Calculated properties

| Formula | Symmetry | System | Functional | Seebeck coefficient at 300 K and a carrier concentration of 1e+18 cm⁻³ [μV K⁻¹] | Seebeck coefficient at 300 K and a carrier concentration of 1e+19 cm⁻³ [μV K⁻¹] | Seebeck coefficient at 300 K and a carrier concentration of 1e+20 cm⁻³ [μV K⁻¹] | Seebeck coefficient at 300 K and a carrier concentration of 1e+21 cm⁻³ [μV K⁻¹] |
|---|---|---|---|---|---|---|---|
| orthorhombic silver nitrate | - | conduction electrons | r²SCAN+SOC | -539 | -343 | -162 | -57 |
| Cu<sub>2</sub>SiS<sub>3</sub> | Cmc2<sub>1</sub> | conduction electrons | HSE06+SOC | -538 | -342 | -161 | -48 |